First-principles data

* Pm-3m ThTe(111) on P-6m2 InSe(0001): r2SCAN+rVV10 shortest interfacial contact distance 2.75 Å, interface dipole barrier -2.41 eV
* P21/m TiS3(001) on Fm-3m KI(100): r2SCAN+rVV10 work of separation W_sep 0.23 J m⁻², shortest interfacial contact distance 3.45 Å, interface dipole barrier 0.10 eV
* α-FeSi2 on AlGaN2 (10-10): r2SCAN with HSE06 band edges (remark: this method failed its lab check) electron injection barrier 1.72 eV, hole injection barrier 2.46 eV
* ZnS1−xSex (x = 0.8125)–MgS heterointerface grown on GaAs(110): HSE06 + spin-orbit coupling conduction-band offset (second layer minus the first layer) 0.634 eV, valence-band offset (first layer minus the second layer) 1.539 eV, theoretical energy gap of the first layer 2.358 eV, theoretical energy gap of the second layer 4.532 eV
* P4/mmm MnIr(112) on P21/c Sr2B2O5(001): r2SCAN+rVV10 shortest interfacial contact distance 1.99 Å, interface dipole barrier 2.14 eV
* Li (110) on top of rock salt-type MgO (001): r2SCAN+rVV10 with HSE06 band edges electron injection barrier 1.92 eV
* Ru on CdS (10-10): r2SCAN interface energy per unit area 1.34 J m⁻²
* Pd on Ga2AsSb (001): r2SCAN with HSE06 band edges (remark: this method failed a lab check: a barrier's change between two contacts on one III–V crystal; this method failed a lab check: a barrier's change between two nitrides or other such compounds on Si or Ge) electron injection barrier 0.22 eV, hole injection barrier 0.19 eV
* AlP (100) [F-43m]/BaSiO3 (001) [P2_12_12_1] stack: r2SCAN+rVV10 with HSE06 band edges valence-band offset (film minus the substrate) 3.05 eV, conduction-band offset (film minus the substrate) -1.15 eV
* Mg(0001) on Sc2O3(110) (bixbyite structure): r2SCAN+rVV10 with HSE06 band edges electron injection barrier 1.61 eV
* Si1−xGex (x = 0.6875)–Si1−xGex (x = 0.9375) heterointerface grown on Ge(001): HSE06 + spin-orbit coupling conduction-band offset (second layer minus the first layer) 0.155 eV, valence-band offset (first layer minus the second layer) -0.147 eV, theoretical energy gap of the first layer 0.753 eV, theoretical energy gap of the second layer 0.760 eV
* ZnSnP2 (110) [I-42d]/La2TiO5 (001) [Pnma] stack: r2SCAN+rVV10 with HSE06 band edges valence-band offset (film minus the substrate) 2.69 eV, conduction-band offset (film minus the substrate) -0.69 eV
* Be0.6La0.4O1.03N0.11/GaN: dielectric-dependent PBE0 (remark: a learned potential made the glass) theoretical electronic band gap of the insulating layer 5.146 eV
* Pm-3m YMg(110) on Pmc21 AlGaN2(100) [wurtzite (11-20)]: r2SCAN+rVV10 shortest interfacial contact distance 2.24 Å, interface dipole barrier -0.77 eV
* F-43m BN(110) on P-43n Ag3PO4(110): r2SCAN+rVV10 with HSE06 band edges valence-band offset (film minus the substrate) -1.14 eV, conduction-band offset (film minus the substrate) 2.89 eV
* 1L-HfSe2 contacted by RuO2 (110): r2SCAN+rVV10 with HSE06 band edges (remark: this method failed a lab check: a barrier's change between two contacts, against spectra) electron injection barrier 0.743 eV, hole injection barrier 0.393 eV